| Crystal | Symmetry | Theory | Cell parameter a [angstrom] | c-axis length [angstrom] | Density [g cm⁻³] | Mean NN distance [angstrom] |
|---|---|---|---|---|---|---|
| rhombohedral SnGe₈C | R3m | r²SCAN | 3.945 | 48.60 | 5.412 | 2.346 |